We ran r2SCAN meta-GGA on a neutral Te vacancy (site 2 of 3) in a sheet of Sb6STe8 (30-atom cell) (remark: doubtful) and found that its ionization energy is 5.22 eV.

We ran HSE06 hybrid DFT on Cr substituting for Rh in WRh3 (P63/mmc) (1 in 18) and found that its N(E) within ~0.4 eV of EF is 0.428 states/eV per atom.

We ran HSE06 hybrid DFT on Mg₄Rh₂PtAu (R3̄m) (remark: doubtful: it includes the strain energy of another functional's geometry) and found that its formation energy per atom is -0.76 eV/atom.

When a neutral barium vacancy in BaGa₂Ge₂ (Cmcm) (30-atom cell) is calculated with r2SCAN meta-GGA, the mean outward NN displacement Δr around the defect is -0.028 Å and the maximum displacement of a host atom from its unrelaxed position is 0.086 Å.